DFT results

DFT-r2SCAN run on Sn4ZnPt5Pd4Sc5 (space group No. 82), (2 1 1) facet finished: surface energy = 1.34 J/m²
DFT-PBEsol run on HfBeN2 (space group No. 156), (01-11) facet (remark: may be polar) finished: surface energy = 1.40 J/m²
DFT-r2SCAN run on Ru2PrSi2 (space group No. 70), (1 0 1) facet finished: surface energy = 1.57 J/m²
DFT-r2SCAN run on WTiC2 (space group No. 194), (10-12) facet finished: surface energy = 3.02 J/m²
r2SCAN+rVV10 run on ZnCd2Te3 (space group No. 9), (2 2 -1) facet finished: surface energy = 0.49 J/m²
DFT-r2SCAN run on PdCd15Te15 (space group No. 7), (0 1 2) facet finished: surface energy = 0.29 J/m²
r2SCAN+rVV10 run on HfBaAs2 (space group No. 166), (10-14) facet finished: surface energy = 0.64 J/m²
DFT-r2SCAN run on ZnSiP2 (space group No. 33), (1 0 0) facet finished: surface energy = 0.87 J/m²
DFT-r2SCAN run on OsSi2P4 (space group P1), (-111) surface (remark: may be polar) finished: surface energy = 1.35 J/m²
r2SCAN+rVV10 run on Al2GaSb3 (space group No. 31), (0 1 1) facet finished: surface energy = 0.81 J/m²
DFT-r2SCAN run on Hf4Ge2N3 (space group No. 164), (0001) facet finished: surface energy = 0.80 J/m²
DFT-r2SCAN run on WNaO3 (space group No. 204), (3 0 1) facet finished: surface energy = 1.19 J/m²
DFT-r2SCAN run on La2MgAl2O7 (space group P-421m), (111) surface finished: surface energy = 1.31 J/m²
DFT-r2SCAN run on Ni2AgO4 (space group No. 10), (1 1 -2) facet finished: surface energy = 0.64 J/m²
r2SCAN+rVV10 run on W2Re3O2N8H5 (space group P1), (111) surface (remark: may be polar) finished: surface energy = 2.24 J/m²
DFT-r2SCAN run on Tl3TaS4 (space group I-43m), (110) surface (remark: may be polar) finished: surface energy = 0.56 J/m²